Simulation summary

| Compound | System | Method | Remark | Result |
|---|---|---|---|---|
| saddle point for N diffusing into the Si-terminated tetragonal WSi<sub>2</sub>(112) surface | the least strongly bound of 9.7 N/nm² adsorbed atoms (8 per cell), the others staying on the surface, on the path between its preferred site in the top 2.15 Å and its preferred site 2.15 to 4.3 Å below the surface | rev-vdW-DF2 | the layer reconstructs the surface, and other reconstructions may be lower | largest N-induced displacement of a host atom (all N atoms in the cell combined) 1.78 angstrom; total strain energy of the substrate in the simulation cell, arising from all its N atoms 7.35 eV |
| P in-diffusion saddle point at the (111)-oriented Pd surface | 1.7 P/nm², most stable surface site ↔ most stable subsurface site within the top 2.15 Å | rev-vdW-DF2 | - | maximum host-atom displacement 1.69 angstrom; host-lattice strain energy 1.98 eV |
| subsurface interstitial H under the stepped Rh(211) surface | the most weakly bound atom of an adsorbed layer of 9.9 H atoms/nm² (7 per cell), with the others left on the surface, most stable site up to 2.15 Å deep | rev-vdW-DF2 | - | largest H-induced displacement of a host atom (all H atoms in the cell combined) 0.12 angstrom; total strain energy of the substrate in the simulation cell, arising from all its H atoms 0.23 eV |
| atomic N on the Si/Ti-terminated C54-TiSi2(131) surface | axes a < b < c, the most weakly bound atom of an adsorbed layer of 5.4 N atoms/nm² (4 per cell), with the others left on the surface, most stable site | rev-vdW-DF2 | - | largest N-induced displacement of a host atom (all N atoms in the cell combined) 0.38 angstrom; total strain energy of the substrate in the simulation cell, arising from all its N atoms 1.11 eV |
| the transition state for diffusion of F into the Mo(111) surface | the most weakly bound atom of an adsorbed layer of 5.8 F atoms/nm² (3 per cell), with the others left on the surface, between its most stable site up to 2.15 Å deep and that 2.15 to 4.3 Å deep | rev-vdW-DF2 | - | largest F-induced displacement of a host atom (all F atoms in the cell combined) 0.50 angstrom; total strain energy of the substrate in the simulation cell, arising from all its F atoms 2.42 eV |